Relaxed structures from a DFT study of interstitial F next to interstitial F in GaN (P63mc)

They can include metastable forms, forms that only their symmetry keeps from distorting, and reference structures, such as a clean host or a free molecule. Many lattices were held, and may come from another functional. Learned potentials proposed many of the starting structures, and made any amorphous part.

A supercell with the defect (2 F, 36 Ga and 36 N atoms, charge -2), relaxed in r2SCAN:
74
Lattice="-7.9599 2.7574 5.1846 7.9599 -2.7574 5.1846 4.7759 8.2721 5.1846" pbc="T T T"
N -0.065 1.808 1.997
Ga -1.626 0.901 2.63
Ga 1.58 0.928 2.666
N 3.226 1.86 2.904
N -3.096 3.7 4.374
N 0.012 3.69 4.544
N 6.402 -1.869 4.583
N -1.653 0.917 4.572
N 4.92 0.841 4.672
N 1.473 0.865 4.654
N 3.187 3.839 4.672
Ga 3.2 1.847 4.932
Ga 4.809 -0.969 5.21
Ga -0.064 1.847 5.182
Ga 6.438 1.841 5.196
Ga -3.228 1.908 5.217
Ga -1.595 4.602 5.154
Ga 4.819 4.637 5.203
Ga 1.566 4.65 5.207
Ga 3.207 7.34 5.211
F -4.75 3.193 6.081
N 3.191 1.832 7.029
N 4.753 -0.965 7.146
N -0.041 1.865 7.111
N 6.427 1.872 7.128
N -1.613 4.581 7.118
N 1.559 4.613 7.143
N 4.823 4.609 7.132
N 7.959 4.631 7.141
N -3.12 1.792 7.196
N -0.016 7.342 7.156
N 3.159 7.329 7.164
N 6.298 7.344 7.176
Ga 1.565 0.897 7.582
Ga 4.811 0.92 7.627
Ga 3.199 3.685 7.63
Ga -1.557 0.901 7.824
Ga 7.989 0.916 7.775
Ga -0.009 3.676 7.782
Ga 6.391 3.691 7.789
Ga 9.547 3.73 7.804
Ga -1.617 6.414 7.769
Ga 1.574 6.424 7.814
Ga 4.752 6.422 7.808
Ga 7.95 6.474 7.77
Ga -0.016 9.182 7.804
Ga -3.152 3.631 7.879
Ga -4.799 6.48 7.882
N 1.49 0.861 9.479
N 3.253 3.725 9.561
N 0.038 3.683 9.719
N 6.393 3.696 9.74
N -1.583 6.434 9.719
N 7.958 6.448 9.726
N -3.159 9.207 9.736
N -0.005 9.181 9.742
N 9.542 3.73 9.753
N 1.594 6.415 9.761
N 4.744 6.415 9.75
Ga 3.137 1.806 9.925
Ga 0.059 1.836 10.378
Ga 1.657 4.532 10.393
Ga 4.771 4.575 10.353
Ga 7.96 4.627 10.391
Ga 6.342 7.318 10.365
Ga 0.009 7.353 10.374
Ga 3.17 7.358 10.395
Ga -1.57 10.169 10.375
F 1.981 2.551 11.273
N 4.754 4.575 12.314
N 3.204 7.349 12.344
N 6.361 7.286 12.292
N 1.597 4.684 12.372
Ga 4.78 6.415 12.975

A supercell with the defect (2 F, 36 Ga and 36 N atoms, charge -2), relaxed in HSE06:
74
Lattice="-7.9599 2.7574 5.1846 7.9599 -2.7574 5.1846 4.7759 8.2721 5.1846" pbc="T T T"
N -0.062 1.809 1.997
Ga -1.623 0.902 2.628
Ga 1.581 0.928 2.669
N 3.224 1.859 2.905
N -3.098 3.7 4.375
N 0.011 3.69 4.545
N 6.4 -1.869 4.582
N -1.65 0.917 4.571
N 4.919 0.842 4.674
N 1.473 0.864 4.658
N 3.187 3.838 4.675
Ga 3.199 1.846 4.932
Ga 4.809 -0.968 5.21
Ga -0.063 1.846 5.183
Ga 6.436 1.841 5.196
Ga -3.227 1.907 5.214
Ga -1.596 4.601 5.153
Ga 1.567 4.649 5.207
Ga 4.817 4.637 5.203
Ga 3.207 7.341 5.21
F -4.747 3.197 6.078
N 3.191 1.832 7.038
N 4.755 -0.964 7.146
N -0.041 1.864 7.112
N 6.426 1.871 7.128
N -1.614 4.582 7.12
N 1.559 4.614 7.143
N 4.822 4.609 7.133
N 7.96 4.629 7.142
N -3.122 1.794 7.197
N -0.015 7.342 7.156
N 3.161 7.33 7.164
N 6.301 7.344 7.177
Ga 1.564 0.896 7.585
Ga 4.811 0.919 7.63
Ga 3.199 3.687 7.631
Ga -1.56 0.902 7.822
Ga 7.989 0.917 7.775
Ga -0.009 3.676 7.78
Ga 6.39 3.69 7.787
Ga 9.547 3.727 7.802
Ga -1.617 6.415 7.768
Ga 1.575 6.425 7.812
Ga 4.755 6.424 7.806
Ga 7.951 6.473 7.77
Ga -0.015 9.182 7.801
Ga -3.156 3.633 7.881
Ga -4.799 6.477 7.884
N 1.49 0.86 9.481
N 3.253 3.725 9.561
N 0.037 3.684 9.719
N 6.392 3.695 9.74
N -1.583 6.435 9.721
N 4.746 6.415 9.75
N 7.958 6.447 9.728
N -3.16 9.207 9.736
N -0.004 9.181 9.741
N 9.542 3.729 9.753
N 1.594 6.417 9.76
Ga 3.135 1.805 9.921
Ga 0.058 1.836 10.375
Ga 1.655 4.533 10.391
Ga 4.77 4.576 10.351
Ga 7.96 4.625 10.389
Ga 6.342 7.318 10.366
Ga 0.008 7.354 10.374
Ga 3.17 7.358 10.393
Ga -1.57 10.168 10.372
F 1.986 2.553 11.27
N 4.753 4.575 12.315
N 3.203 7.35 12.344
N 6.361 7.286 12.294
N 1.598 4.682 12.373
Ga 4.779 6.415 12.973

A supercell with the defect (2 F, 36 Ga and 36 N atoms, charge -2), relaxed in PBEsol:
74
Lattice="-7.9599 2.7574 5.1846 7.9599 -2.7574 5.1846 4.7759 8.2721 5.1846" pbc="T T T"
N -0.065 1.809 1.994
Ga -1.625 0.901 2.628
Ga 1.578 0.928 2.668
N 3.224 1.859 2.914
N -3.096 3.697 4.375
N 0.012 3.69 4.543
N 6.401 -1.871 4.582
N -1.651 0.916 4.57
N 4.922 0.839 4.672
N 1.472 0.864 4.657
N 3.186 3.841 4.672
Ga 3.199 1.846 4.938
Ga 4.809 -0.971 5.21
Ga -0.065 1.847 5.183
Ga 6.438 1.841 5.195
Ga -3.225 1.904 5.214
Ga -1.595 4.6 5.154
Ga 4.818 4.637 5.203
Ga 1.565 4.651 5.207
Ga 3.207 7.338 5.211
F -4.745 3.198 6.09
N 3.191 1.831 7.033
N 4.753 -0.966 7.145
N -0.041 1.865 7.112
N 6.426 1.872 7.127
N -1.612 4.581 7.118
N 1.558 4.613 7.143
N 4.823 4.608 7.132
N 7.958 4.631 7.141
N -3.12 1.791 7.194
N -0.016 7.343 7.155
N 3.16 7.329 7.163
N 6.298 7.344 7.175
Ga 1.564 0.896 7.584
Ga 4.812 0.919 7.628
Ga 3.199 3.687 7.63
Ga -1.557 0.9 7.824
Ga 7.989 0.917 7.774
Ga -0.009 3.676 7.782
Ga 6.391 3.69 7.789
Ga 9.546 3.731 7.803
Ga -1.616 6.414 7.768
Ga 1.574 6.425 7.813
Ga 4.753 6.422 7.808
Ga 7.95 6.475 7.768
Ga -0.016 9.182 7.804
Ga -3.152 3.63 7.878
Ga -4.8 6.48 7.881
N 1.491 0.862 9.482
N 3.252 3.727 9.56
N 0.039 3.683 9.719
N 6.392 3.695 9.74
N -1.583 6.434 9.719
N 4.745 6.414 9.749
N 7.958 6.449 9.725
N -3.16 9.208 9.734
N -0.005 9.182 9.742
N 9.541 3.731 9.752
N 1.593 6.418 9.759
Ga 3.138 1.807 9.919
Ga 0.057 1.836 10.376
Ga 1.656 4.536 10.39
Ga 4.77 4.575 10.353
Ga 7.959 4.627 10.39
Ga 6.341 7.318 10.366
Ga 0.007 7.354 10.374
Ga 3.17 7.358 10.394
Ga -1.571 10.168 10.374
F 1.988 2.555 11.283
N 4.754 4.575 12.313
N 3.204 7.348 12.343
N 6.361 7.285 12.293
N 1.597 4.686 12.37
Ga 4.779 6.414 12.974

A supercell with the defect (2 F, 36 Ga and 36 N atoms, charge -2), relaxed in RPBE:
74
Lattice="-7.9599 2.7574 5.1846 7.9599 -2.7574 5.1846 4.7759 8.2721 5.1846" pbc="T T T"
N -0.069 1.807 1.996
Ga -1.627 0.898 2.629
Ga 1.577 0.929 2.67
N 3.228 1.861 2.92
N -3.09 3.694 4.366
N 0.012 3.69 4.541
N 6.404 -1.873 4.585
N -1.652 0.914 4.569
N 4.924 0.837 4.679
N 1.471 0.865 4.664
N 3.185 3.843 4.68
Ga 3.201 1.847 4.945
Ga 4.809 -0.976 5.209
Ga -0.068 1.849 5.181
Ga 6.441 1.843 5.195
Ga -3.221 1.903 5.215
Ga -1.596 4.6 5.153
Ga 4.822 4.637 5.202
Ga 1.561 4.654 5.206
Ga 3.208 7.335 5.213
F -4.739 3.202 6.098
N 3.192 1.83 7.031
N 4.75 -0.97 7.145
N -0.042 1.867 7.111
N 6.43 1.875 7.127
N -1.616 4.579 7.115
N 1.554 4.615 7.143
N 4.826 4.608 7.131
N 7.956 4.634 7.141
N -3.114 1.785 7.197
N -0.019 7.342 7.157
N 3.158 7.326 7.165
N 6.292 7.345 7.176
Ga 1.564 0.894 7.574
Ga 4.816 0.915 7.617
Ga 3.197 3.69 7.618
Ga -1.552 0.897 7.828
Ga 7.991 0.917 7.772
Ga -0.011 3.676 7.782
Ga 6.392 3.69 7.792
Ga 9.544 3.738 7.805
Ga -1.619 6.411 7.766
Ga 1.57 6.425 7.815
Ga 4.749 6.42 7.81
Ga 7.948 6.478 7.765
Ga -0.018 9.181 7.808
Ga -3.151 3.627 7.879
Ga -4.803 6.483 7.883
N 1.49 0.862 9.476
N 3.253 3.732 9.552
N 0.041 3.684 9.719
N 6.393 3.695 9.743
N -1.583 6.433 9.716
N 7.957 6.449 9.723
N -3.158 9.207 9.734
N -0.005 9.181 9.745
N 9.539 3.735 9.753
N 1.592 6.42 9.761
N 4.743 6.412 9.752
Ga 3.145 1.81 9.897
Ga 0.056 1.835 10.377
Ga 1.658 4.541 10.39
Ga 4.77 4.573 10.354
Ga 7.958 4.63 10.392
Ga 6.341 7.315 10.364
Ga 0.006 7.353 10.375
Ga 3.17 7.358 10.396
Ga -1.574 10.17 10.374
F 1.994 2.56 11.289
N 4.751 4.571 12.312
N 3.206 7.348 12.344
N 6.361 7.281 12.293
N 1.595 4.695 12.372
Ga 4.779 6.41 12.974
